formula  system  theory  remark  result
AlN  vacant nitrogen site complexed with a gallium dopant on an aluminum site, charge 0, spin 1/2, about C1 symmetry, nucleus: Al with 3 N at 1.89 to 1.91 Å, 2.96 Å from the atom with the most spin  DD-PBE0 on HSE06 geometries  -  ²⁷Al nuclear quadrupole coupling constant (NQCC) 10.2 MHz; N↑ − N↓ in the atom's Voronoi cell 0.084 electrons
reaction Ru(acac)3* → Ru(acac)2* + acac* on Ru(0001) predosed with 5.7 NH per nm²  1.59 nm² cell, acac: acetylacetonate  rev-vdW-DF2  this method missed its lab check on clean surfaces' barriers; the barrier may be far too high, as the path may not begin at the reactant's lowest pose; any barrier to entering the layer is left out; DFT didn't follow the whole path  transition-state energy referenced to the vapor-phase reactant -1.40 eV